Simulation summary

With PBEsol, we obtain for In3B2Sb3P2 [C2/m] a mean distance from the B site to its 6 nearest neighbours of 2.459 Å.